First-principles data

Task: estimate the DFT-r2SCAN result for a (11-20) film of La2PdCuO6 (about 8 Å thick, with Se for the outermost O) (remark: doubtful: a missing or small moment may come from starting with too little spin, or none).
Answer: average DOS within approximately ±0.2 eV of the Fermi level 0.342 states/eV per atom